Formula; System; Method; Remark; Nuclear quadrupole coupling constant C_Q of ¹⁷O [MHz]
low-density amorphous InGaZnO4 (5.53 g/cm³); O atom (bonded to 1 Ga and 2 Zn at 1.84 to 1.93 Å), defect-free, quenched sample 5; HSE06 on r2SCAN geometries; "such values missed their lab check; a learned potential made the glass"; 5.59